transition-state theory on rev-vdW-DF2//r²SCAN+rVV10 run on Cu(100) with a c(2×2) Cl overlayer at half-monolayer coverage in fourfold hollows, reaction MoO2Cl2 → MoO2Cl2 (which only trades Cl with the surface, and is left with no bond to it), supercell area 1.01 nm², p_gas = 10 Pa (remark: this method missed its lab check on sticking probabilities; a higher saddle may lie on the way; a product has no bond to the surface, and might desorb; the saddle may be that of another motion) finished: log10(k_rev/s⁻¹) at 250 °C = 5.0
transition-state theory on rev-vdW-DF2//r²SCAN+rVV10 run on amorphous HfO2 with 6.7 OH/nm², reaction Hf(NMe2)4 → HfC8H24N4(H)* (in which the surface's O-H bond parts, with what it took from the surface in brackets; Hf(NMe2)4 = tetrakis(dimethylamido)hafnium) at a full inhibitor layer of isopropanol (bound by iPrOH + OH* → C3H7O* + H2O; 5.0 per nm²), supercell area 1.19 nm², p_gas = 10 Pa (remark: not checked against measurements; a product has no bond to the surface, and might desorb; one patch of a glass that a learned potential made; with estimated vibrations) finished: log10(k_rev/s⁻¹) at 250 °C = 7.4
transition-state theory on rev-vdW-DF2//r²SCAN+rVV10 run on bare Ru(0001), reaction C6H18NSi2* + H2 → SiMe3(NHSiMe3) + H* at a full inhibitor layer of hexamethyldisilazane (bound by SiMe3(NHSiMe3) → Si2C6H18N* + ½ H2; 1.9 per nm²), 1.57 nm² cell, gas at 10 Pa (remark: r2SCAN+rVV10 missed its lab check on layers' densities and losses; a barrierless path may exist; a higher saddle may lie on the way) finished: log10(k_rev/s⁻¹) at 250 °C = 7.2, log10 of the reactive sticking probability at 250 °C = -4.0
transition-state theory on r²SCAN+rVV10 run on bare W(110), reaction Hf(MeCp)2Me2 → C14H19Hf* + H* (by C-H scission; Hf(MeCp)2Me2 = dimethylbis(methylcyclopentadienyl)hafnium) at a full inhibitor layer of (dimethylamino)trimethylsilane (bound by SiMe3(NMe2) → SiC5H14N* + ½ H2; 2.0 per nm²), less one molecule per cell,, 1.48 nm² cell, gas at 10 Pa (remark: not checked against measurements; other bonds change too; with estimated vibrations) finished: log10(k_rev/s⁻¹) at 250 °C = 6.0, log10 of the reactive sticking probability at 250 °C = 0.0
transition-state theory on optB88-vdW//r²SCAN+rVV10 run on bare Mo(110), reaction MoF6 → MoF4* + F* + F* at a full inhibitor layer of butanethiol (bound by BuSH → C4H9S* + ½ H2; 5.9 per nm²), 1.54 nm² cell, gas at 10 Pa (remark: not checked against measurements; each molecule is taken to wait as the bound ion; from a constrained structure, not a true saddle; the inhibitors move aside, over an unknown barrier; the top may be a constrained point on the way into the layer; with estimated vibrations) finished: log10(k_rev/s⁻¹) at 400 °C = 1.9
transition-state theory on optB88-vdW//r²SCAN+rVV10 run on amorphous Al2O3 with 7.2 OH/nm², reaction O-H* + SiMe3(NMe2) → O-SiMe3* + HNMe2 (SiMe3(NMe2) = (dimethylamino)trimethylsilane), supercell area 1.11 nm², p_gas = 10 Pa (remark: r2SCAN+rVV10 missed its lab check on sticking probabilities; one patch of a glass that a learned potential made; the saddle may be that of another motion; the slab has a lower form) finished: log10(k_rev/s⁻¹) at 250 °C = -3.0
transition-state theory on r²SCAN+rVV10 run on amorphous SiO2 with 4.1 OH/nm², reaction O-H* + Mo(MeCp)(CO)2(NO) → O-Mo(CO)2(NO)* + MeCpH (Mo(MeCp)(CO)2(NO) = dicarbonyl(methylcyclopentadienyl)(nitrosyl)molybdenum) at a full inhibitor layer of (dimethylamino)trimethylsilane (bound by SiMe3(NMe2) + H* → SiC3H9* + C2H7N; 2.8 per nm²), less one molecule per cell,, supercell area 1.45 nm², p_gas = 10 Pa (remark: not checked against measurements; from a constrained structure, not a true saddle; includes a rearrangement of the surface; one patch of a glass that a learned potential made; the slab has a lower form; with estimated vibrations) finished: log10(k_rev/s⁻¹) at 250 °C = 9.1
transition-state theory on ωB97M-V//r²SCAN+rVV10 run on amorphous Si3N4 with 4.3 NH2 and 4.3 NH per nm², carrying the product of N-H* + MoCp2H2 → N-MoH2(C5H5)* + CpH, reaction MoH2(C5H5)* + H2 → MoH3(C5H5)* + H* (with that H on an atom that held the fragment), supercell area 1.16 nm², p_gas = 10 Pa (remark: not checked against measurements; its edge-sharing tetrahedra may be unusually reactive; one patch of a glass that a learned potential made; the slab has a lower form) finished: log10(k_rev/s⁻¹) at 250 °C = 6.4
transition-state theory on optB88-vdW//r²SCAN+rVV10 run on β-Mo2N-type W2N(001), tetragonal, bare, reaction MoCl5 → MoCl3* + Cl* + Cl* (in which further bonds part too), supercell area 1.46 nm², p_gas = 10 Pa (remark: r2SCAN+rVV10 missed its lab check on sticking probabilities; its electronic state is in doubt; other bonds change too; the slab has a lower form) finished: log10(k_rev/s⁻¹) at 250 °C = 5.7
transition-state theory on r²SCAN+rVV10 run on bare TiN(100) slab, reaction [C5H7O2]* + Mo(C6H6)2 → [C5H7O2]Mo(C6H6)* + C6H6 at a full inhibitor layer of acetylacetone (enol) (bound by Hacac → C5H7O2* + ½ H2; 3.4 per nm²), less one molecule per cell,, supercell area 1.78 nm², p_gas = 10 Pa (remark: not checked against measurements; the top may be a constrained point on the way into the layer; with estimated vibrations) finished: log10(k_rev/s⁻¹) at 250 °C = 7.5
transition-state theory on rev-vdW-DF2//r²SCAN+rVV10 run on wurtzite CoO(0001) with 5.7 bridging OH per nm² (a model of cobalt's native oxide), reaction [C4H9O3P]H* + HfCl4 → [C4H9O3P]HfCl3* + HCl at a full inhibitor layer of butylphosphonic acid (bound by BuPO3H2 → PC4H10O3* + H*; 2.8 per nm²), 1.40 nm² cell, gas at 10 Pa (remark: not checked against measurements; a chelated product may be lower; from a constrained structure, not a true saddle; the rate leaves out the wait in a deeper state, so may be far too fast; the top is only an upper limit; the top may be a constrained point on the way into the layer; this method nearly closes the oxide's gap; with estimated vibrations) finished: log10(k_rev/s⁻¹) at 250 °C = 3.9
transition-state theory on r²SCAN+rVV10 run on clean cobalt (0001) surface, reaction CoCp2 → C10H9Co* + H* (by C-H scission; CoCp2 = bis(cyclopentadienyl)cobalt) at a full inhibitor layer of acetic acid (bound by AcOH → C2H3O2* + ½ H2; 6.8 per nm²), less one molecule per cell,, supercell area 1.47 nm², p_gas = 10 Pa (remark: not checked against measurements; the inhibitors move aside, over an unknown barrier; with estimated vibrations) finished: log10(k_rev/s⁻¹) at 250 °C = 7.8, log10 of the reactive sticking probability at 250 °C = -12.2
transition-state theory on rev-vdW-DF2//r²SCAN+rVV10 run on bare TaN(100), cubic phase, distorted, reaction Ta(NMe2)5 → Ta(NMe2)4* + NMe2* (Ta(NMe2)5 = pentakis(dimethylamido)tantalum) at a full inhibitor layer of bis(dimethylamino)dimethylsilane (bound by SiMe2(NMe2)2 → SiC4H12N* + C2H6N*; 1.3 per nm²), supercell area 1.54 nm², p_gas = 10 Pa (remark: not checked against measurements; a product has no bond to the surface, and might desorb; from a constrained structure, not a true saddle; its electronic state is in doubt; the ideal slab's distortion is peculiar to this cell; with estimated vibrations) finished: log10(k_rev/s⁻¹) at 250 °C = 4.0
transition-state theory on rev-vdW-DF2//r²SCAN+rVV10 run on Ru(0001) surface covered by disordered RuO2 with 3.8 OH/nm² (Ru native-oxide model), reaction C3H9OSi* + H2O → C3H10OSi + OH* at a full inhibitor layer of (dimethylamino)trimethylsilane (bound by SiMe3(NMe2) + H* → SiC3H9* + C2H7N; 2.5 per nm²), supercell area 1.57 nm², p_gas = 10 Pa (remark: r2SCAN+rVV10 missed its lab check on layers' densities and losses; a higher saddle may lie on the way; a structure isn't fully relaxed; its electronic state is in doubt; one patch of a glass that a learned potential made) finished: log10(k_rev/s⁻¹) at 250 °C = 12.9
transition-state theory on optB88-vdW//r²SCAN+rVV10 run on clean C54-TiSi2(001) surface, reaction C2H5O* + H2O → EtOH + OH* at a full inhibitor layer of ethanol (bound by EtOH → C2H5O* + H*; 5.1 per nm²), supercell area 1.57 nm², p_gas = 10 Pa (remark: r2SCAN+rVV10 missed its lab check on layers' densities and losses; a barrierless path may exist; other bonds change too; the reference surface relaxed to a lower form; the saddle may be that of another motion; the slab has a lower form; the surface rearranged as it relaxed) finished: log10(k_rev/s⁻¹) at 250 °C = 12.0
transition-state theory on r²SCAN+rVV10 run on clean platinum (111) surface, reaction Ru(cymene)(chd) → Ru(chd)* + cymene* (Ru(cymene)(chd) = (1,3-cyclohexadiene)(p-cymene)ruthenium), supercell area 1.07 nm², p_gas = 10 Pa (remark: this method missed its lab check on sticking probabilities; from a constrained structure, not a true saddle; its electronic state is in doubt; with estimated vibrations) finished: log10(k_rev/s⁻¹) at 250 °C = 4.9